{"formula": "CsGeBr2I", "sg": "Pm, No. 6", "case": "neutral interstitial Br, pure-element reservoirs, 30-atom supercell", "xc": "DFT-r2SCAN", "remark": "doubtful: it includes the strain energy of another functional's geometry", "energy of formation [eV]": -0.21}
{"formula": "BiCl", "sg": "C2/m, No. 12", "case": "neutral Cl vacancy (site 2 of 2), 24-atom host supercell", "xc": "r2SCAN+D3(BJ)", "average outward displacement of the defect's nearest neighbors [Å]": -0.131, "maximum host-atom displacement Δr_max [Å]": 0.421}
{"formula": "matlockite (PbFCl)", "sg": "P4/nmm", "case": "(100) surface, 6.1 Å film", "xc": "DFT (LDA)", "remark": "doubtful: it includes the strain energy of another functional's geometry", "E_surf [J/m2]": 0.53}
{"formula": "(100) TiWO5 surface", "sg": "Pmn21, No. 31", "case": "5.7 Å thick layer", "xc": "DFT-PBE", "ionization potential (IP) [eV]": 7.09}
{"formula": "SrCaGe", "sg": "Pnma", "case": "(001) surface, 9.2 Å film", "xc": "HSE06@PBE", "ionization potential (IP) [eV]": 2.72}
{"formula": "orthorhombic Ag3Sn", "xc": "PBE+D3", "electronic density of states near the Fermi level (within about 0.2 eV) [states/eV per atom]": 0.259}
{"formula": "Y2TaNbO8", "sg": "C2, No. 5", "xc": "SCAN", "computed widest band gap in the vicinity of the Fermi level [eV]": 4.084, "computed gap between the highest occupied and lowest unoccupied levels [eV]": 4.084}
{"formula": "Mg2Sn", "sg": "P-62m, No. 189", "xc": "PET-MAD-S 1.6 (machine-learned potential)", "ΔHf [eV atom⁻¹]": -0.05, "expt.": "Mg2Sn (antifluorite, Fm-3m): formation enthalpy -76.57 kJ/mol (300 K)"}